Computed values

We ran optB88-vdW//rev-vdW-DF2 on the reaction SiH3N(CH3)2* → N(CH3)2* + SiH3* on Si-terminated NbSi2(10-12) precovered with 5.2 I per nm² (1.53 nm² cell) (remark: the same calculation in rev-vdW-DF2 missed its lab check on clean surfaces' barriers; an adsorbed state may be short-lived; the layer rearranges into a higher form than its reference, and a lower one may exist; further bonds break past the saddle) and found that its ETS − EIS, with the adsorbed reactant as initial state is 1.60 eV.

We ran optB88-vdW//rev-vdW-DF2 on the reaction CH3CH(CH3)OH* → CH3CH(CH3)O* + H* on Ru(0001) precovered with 2.9 tmm per nm² (1.02 nm² cell, tmm: trimethylenemethane) (remark: the same calculation in rev-vdW-DF2 missed its lab check on clean surfaces' barriers) and found that its ETS − EIS, with the adsorbed reactant as initial state is 1.06 eV and its saddle-point energy with respect to the gaseous reactant is 0.61 eV.

When the elementary step cyclo[C(CH)CCHCHCH]_ads → cyclo[C(CH)CCCHCH]_ads + H_ads at the Al-terminated Ni2Al3(10-11) surface is calculated with RPBE//rev-vdW-DF2, the ETS − EIS, with the adsorbed reactant as initial state is 1.36 eV.

We ran RPBE//rev-vdW-DF2 on (CH3)2NNH2(ads) → N(CH3)2(ads) + NH2(ads) on Cl-covered Rh(111), initial Cl coverage 6.0 atoms nm⁻² (1.01 nm² of surface per periodic cell) (remark: the layer rearranges into a higher form than its reference, and a lower one may exist) and found that its ETS − EIS, with the adsorbed reactant as initial state is 0.80 eV and its transition-state energy relative to that on the clean surface, both referenced to the gas phase is 0.82 eV.

When the surface reaction HCOOH_ads → CHOH_ads + O_ads on Mo(110) with 1.8 × 10¹⁴ cm⁻² of preadsorbed CH2CHCHCH2 (1.12 nm² of surface per periodic cell) is calculated with optB88-vdW//rev-vdW-DF2 (remark: the same calculation in rev-vdW-DF2 missed its lab check on clean surfaces' barriers; the layer has a lower arrangement that the search missed; the barrier may be too high, as the path starts above the reactants' lowest state), the ETS − EIS, with the adsorbed reactant as initial state is 0.42 eV, the reverse activation barrier from the separately adsorbed products is 1.53 eV and the transition-state energy relative to that on the clean surface, both referenced to the gas phase is 0.09 eV.

We ran r2SCAN+rVV10//rev-vdW-DF2 on the reaction Sc(Me-amd)Cp2* → Sc(CH3NC(CH3)NCH2)Cp2* + H* on Al/Sc-terminated Al3Sc(111) precovered with 6.9 H per nm² (2.03 nm² cell, Me-amd: N,N'-dimethylacetamidinate) (remark: the same calculation in rev-vdW-DF2 missed its lab check on clean surfaces' barriers; the search may have missed a lower arrangement of the layer) and found that its ETS − EIS, with the adsorbed reactant as initial state is 1.48 eV, its saddle-point energy with respect to the gaseous reactant is 0.54 eV and its transition-state energy relative to that on the clean surface, both referenced to the gas phase is 0.50 eV.

We ran optB88-vdW//rev-vdW-DF2 on Ir(cyclo[C(CH2)CHCHCHCH])* ⟶ Ir* + cyclo[C(CH2)CHCHCHCH]* over iridium(211) with a preadsorbed O density of 3.7 nm⁻² (1.09 nm² of surface per periodic cell) (remark: the same calculation in rev-vdW-DF2 missed its lab check on clean surfaces' barriers; the barrier may be far too high, as the path may not begin at the reactant's lowest pose; the layer rearranges into a higher form than its reference, and a lower one may exist; DFT didn't follow the whole path) and found that its ETS − EIS, with the adsorbed reactant as initial state is 1.82 eV and its reverse activation barrier from the separately adsorbed products is 1.33 eV.

When the reaction SiH3N(CH3)2* → SiH2N(CH3)2* + H* on Ni/Si-terminated NiSi(111) precovered with 0.6 iPr-dad per nm² (1.54 nm² cell, iPr-dad: 1,4-diisopropyl-1,4-diazabutadiene) is calculated with r2SCAN+rVV10//rev-vdW-DF2 (remark: the same calculation in rev-vdW-DF2 missed its lab check on clean surfaces' barriers; an adsorbed state may be short-lived), the ETS − EIS, with the adsorbed reactant as initial state is 0.05 eV.

When HCl dissociation (HCl* → Cl* + H*) on RuAl(100), Al terminated, at a Cl precoverage of 5.6 per nm² (1.07 nm² of surface per periodic cell) is calculated with rev-vdW-DF2 (remark: this method missed its lab check on clean surfaces' barriers; an adsorbed state may be short-lived; the search may have missed a lower arrangement of the layer), the ETS − EIS, with the adsorbed reactant as initial state is 0.40 eV.

We ran r2SCAN+rVV10//rev-vdW-DF2 on the reaction PH3* → PH2* + H* on Al/Cu-terminated θ-CuAl2(101) (remark: the same calculation in rev-vdW-DF2 missed its lab check) and found that its ETS − EIS, with the adsorbed reactant as initial state is 0.60 eV and its saddle-point energy with respect to the gaseous reactant is -0.18 eV.

We ran rev-vdW-DF2 on the Al(C2H5)Br–Br bond-breaking step Al(C2H5)Br2* → Al(C2H5)Br* + Br* on Al-terminated D023-ZrAl3(110) (remark: this method missed its lab check) and found that its ETS − EIS, with the adsorbed reactant as initial state is 0.03 eV and its saddle-point energy with respect to the gaseous reactant is -2.07 eV.

We ran optB88-vdW//rev-vdW-DF2 on the surface reaction CH3C_ads → CH2C_ads + H_ads on CoSi2(110), Co/Si termination (remark: the same calculation in rev-vdW-DF2 missed its lab check) and found that its ETS − EIS, with the adsorbed reactant as initial state is 1.04 eV.

When Pt(CH2CCH2)(ads) → Pt(ads) + CH2CCH2(ads) on Pt(111) is calculated with r2SCAN+rVV10//rev-vdW-DF2 (remark: the same calculation in rev-vdW-DF2 missed its lab check; the saddle has no imaginary mode on a rigid slab), the ETS − EIS, with the adsorbed reactant as initial state is 0.63 eV.

We ran rev-vdW-DF2 on the reaction SiI3OCH(CH3)2* → CH3CH(CH3)O* + SiI3* on Si/Ti-terminated C54-TiSi2(131) (axes a < b < c) (remark: this method missed its lab check; an adsorbate has partly split; it probably has a faster way to split) and found that its ETS − EIS, with the adsorbed reactant as initial state is 0.48 eV.

When the reaction SiH3CH3* → CH3* + SiH3* on Ru/Si-terminated CsCl-type RuSi(110) precovered with 14.4 Si per nm² (0.97 nm² cell) is calculated with optB88-vdW//rev-vdW-DF2 (remark: the same calculation in rev-vdW-DF2 missed its lab check on clean surfaces' barriers), the ETS − EIS, with the adsorbed reactant as initial state is 2.08 eV and the saddle-point energy with respect to the gaseous reactant is 1.71 eV.

We ran r2SCAN+rVV10//rev-vdW-DF2 on CH3N* → CH2N* + H* on the Al-terminated NiAl(100) surface (remark: the same calculation in rev-vdW-DF2 missed its lab check) and found that its ETS − EIS, with the adsorbed reactant as initial state is 0.28 eV.

We ran r2SCAN+rVV10//rev-vdW-DF2 on the reaction Ti(CH3)2(Cp)* → Ti(CH3)(Cp)* + CH3* on Si/Ti-terminated Ti5Si3(0001) (remark: the same calculation in rev-vdW-DF2 missed its lab check; run without spin, with rev-vdW-DF2's change with spin added; the program warned about an electronic state; the barrier may be far too high, as the path may not begin at the reactant's lowest pose) and found that its ETS − EIS, with the adsorbed reactant as initial state is 0.49 eV.

When the dissociation of adsorbed Al(CH3)2Cl into adsorbed Al(CH3)2 and Cl on Al/Rh-terminated RhAl(110) with 11.9 preadsorbed F atoms per nm² (1.01 nm² of surface per periodic cell) is calculated with optB88-vdW//rev-vdW-DF2 (remark: the same calculation in rev-vdW-DF2 missed its lab check on clean surfaces' barriers; the surface itself rearranges; the layer rearranges into a higher form than its reference, and a lower one may exist; an adsorbed state may be short-lived; it may split as it lands; the layer has a lower arrangement that the search missed; may include a further rebuilding of the surface), the ETS − EIS, with the adsorbed reactant as initial state is 0.01 eV.

We ran RPBE//rev-vdW-DF2 on MoF6* → MoF5* + F* on tetragonal MoSi2(112), Si-terminated, 6.5 CH3 nm⁻² precoverage (1.24 nm² of surface per periodic cell) (remark: the surface itself rearranges; the layer rearranges into a higher form than its reference, and a lower one may exist; the layer has a lower arrangement that the search missed; the saddle has no imaginary mode on a rigid slab; may include a further rebuilding of the surface; the saddle is mainly another motion than the bond's breaking; the reactant is unbound in this method, so this means little) and found that its ETS − EIS, with the adsorbed reactant as initial state is 0.53 eV.

When the surface reaction CH3C(CH2)NH_ads → CH2C(CH2)NH_ads + H_ads on HfN(100), Hf/N termination is calculated with RPBE//rev-vdW-DF2, the ETS − EIS, with the adsorbed reactant as initial state is 1.28 eV.

When the reaction cyclo[C(CH3)N(CH3)SiHN(CH3)]* → SiHN(C(CH3)(NCH3))(CH3)* on Ni(111) is calculated with optB88-vdW//rev-vdW-DF2 (remark: the same calculation in rev-vdW-DF2 missed its lab check; a lower path, on which other bonds change too, may exist), the ETS − EIS, with the adsorbed reactant as initial state is 0.26 eV.

We ran r2SCAN+rVV10//rev-vdW-DF2 on the reaction Zr(CH3)2(Cp)* → Zr(CH3)2* + (Cp)* on Si-terminated ZrSi2(021) (axes c < a < b) (remark: the same calculation in rev-vdW-DF2 missed its lab check; only an estimate, as no saddle converged) and found that its ETS − EIS, with the adsorbed reactant as initial state is 2.21 eV.